Cd2Zn2S3Se (R3m)
functional: SevenNet-0 (machine-learned potential)
formation energy per atom: -0.68 eV atom⁻¹

PdNiF2 (R-3m), (11-20) face, 5.7 Å thick layer
functional: DFT (PBEsol)
electron work function: 4.42 eV

Hg3TeSe2 (Pm)
functional: DFT (r2SCAN)
mass per unit volume: 7.768 g/cm³
⟨dNN⟩: 2.707 Å
a-axis lattice constant: 7.721 Å
unit-cell edge length b: 4.474 Å
unit-cell parameter c: 11.28 Å
lattice parameter β (conventional cell): 103.2 °

Mg2MnI3Br3 (P1)
functional: rVV10
G_VRH: 9.97 GPa
VRH Young's modulus: 25.72 GPa
highest phonon frequency at q = 0 for the cell used in the calculation: 245.5 cm⁻¹
largest atomic spin magnetic moment: 4.491 μ_B
formation energy referenced to the P-31m phases of Mg2MnI6 and Mg2MnBr6: 10.57 meV atom⁻¹
Voigt-Reuss-Hill Poisson ratio ν_VRH: 0.289

KLaSiSe4 (P21), neutral Se vacancy (site 1 of 4), 28-atom cell, from the pure elements
functional: hybrid DFT (HSE06)
formation energy E_f: 2.36 eV

Cs2CdGeO4 (I-4)
functional: DFT (r2SCAN)
formation energy per atom: -1.75 eV atom⁻¹

arsenious oxide (As2O3) (C2), freestanding sheet, layer count 2
functional: rVV10
cleavage energy Ecl: 0.28 J m-2

NbTi2SnS8 (C2), freestanding sheet, layer count 2
functional: r²SCAN+D3(BJ)
⟨dNN⟩: 2.406 Å
thickness between the outermost atoms: 8.635 Å
mean interlayer d-spacing: 5.769 Å

TaNi2Al3 (P4/mmm), (110) face, 4.0 Å thick layer
functional: vdW-DF3-opt2
remark: doubtful
D(E) averaged from about 0.2 eV below to about 0.2 eV above EF: 0.555 states/eV per atom

La2Ni2Ga (Cmmm), (100) face, 7.9 Å thick layer
functional: optB88-vdW
electron work function: 2.45 eV

Ni2CoRu3Si4 (P2/m)
functional: DFT (PBEsol)
formation energy per atom: -0.42 eV atom⁻¹

Sc6TaO12 (R-3), (11-20) face, 9.2 Å thick layer
functional: hybrid DFT (HSE06)
EA: 1.55 eV

Mg2ScTi3S8 (R-3m), neutral antisite Sc on the Ti sublattice, 28-atom supercell, referenced to the pure elements
functional: PET-OMat-S (machine-learned potential)
formation energy E_f: -1.44 eV

MgPd5Al2 (Fmmm)
functional: AM05
D(E) averaged from about 0.4 eV below to about 0.4 eV above EF: 0.346 states/eV per atom

Nb6CuAsP (P-6)
functional: DFT (LDA)
D(E) averaged from about 0.4 eV below to about 0.4 eV above EF: 0.769 states/eV per atom

wurtzite-stannite MgCu2SiS4, Re substitutional on Cu, 1 in every 8 substituted
functional: DFT (PBEsol)
calculated E_gap (HOMO-LUMO): 0.198 eV

PdNi2Ge2 (Pm), (010) face, 5.5 Å thick layer
functional: DFT (r2SCAN)
D(E) averaged from about 0.2 eV below to about 0.2 eV above EF: 0.633 states/eV per atom

FrVTe2 (C2/c)
functional: DFT (PBEsol)
atomic volume: 38.6 Å3/atom

CaIn3Bi2 (C2/c), (001) surface, 13.2 Å film
functional: DFT (PBEsol)
electron work function: 3.98 eV

Fe2HfF8 (I-42m), (110) face, 10.4 Å thick layer
functional: PBEsol+U
EA: 3.94 eV

LaFe2Si (R3m), (11-20) face, 5.9 Å thick layer
functional: DFT (PBEsol)
D(E) averaged from about 0.2 eV below to about 0.2 eV above EF: 0.907 states/eV per atom
spin polarization around the Fermi energy: 2.61 %
largest atomic spin magnetic moment: 1.956 μ_B

AgCd2AlS4 (I-42m), (100) surface, 11.5 Å film
functional: hybrid DFT (HSE06)
calculated band gap: 2.25 eV

BaAu5 (P6/mmm), (10-10) face, 16.0 Å thick layer
functional: PET-OMAD-S (machine-learned potential)
specific surface energy: 1.06 J m-2

YNiGeSi (Cmcm), (001) face, 8.0 Å thick layer
functional: rMS-RPBEl
calculated band gap: 0.00 eV

sodium hexachlorozirconate(IV) (Na2ZrCl6) (R-3)
functional: r²SCAN+D3(BJ)-ATM
remark: doubtful
conduction-band effective mass: 3.50 m₀

MgLa2IrO6, (010) film, about 8 Å thick, with Se for the outermost O
functional: DFT (PBEsol)
largest atomic spin magnetic moment: 0.184 μ_B

BaPdO3 (P63mc), (11-20) face, 8.5 Å thick layer
functional: DFT (PBEsol)
specific surface energy: 0.74 J m-2

Ir4Rh (I4/m), (110) face, 4.3 Å thick layer
functional: DFT (r2SCAN)
electron work function: 5.15 eV

Mn3Co (Fm-3m), (110) face, 7.9 Å thick layer
functional: vdW-DF-cx
electron work function: 4.01 eV

Li4Ba3Bi4 (C2/m), neutral Bi monovacancy (6-fold site), 33-atom supercell, referenced to the pure elements
functional: DFT (r2SCAN)
formation energy E_f: 2.84 eV

Sc5Cu2 (C2/c), neutral Cu vacancy, 28-atom cell
functional: DFT (r2SCAN)
D(E) averaged from about 0.4 eV below to about 0.4 eV above EF: 0.980 states/eV per atom

Sc2ZrS3 (P63/mmc)
functional: DFT (r2SCAN)
D(E) averaged from about 0.4 eV below to about 0.4 eV above EF: 0.440 states/eV per atom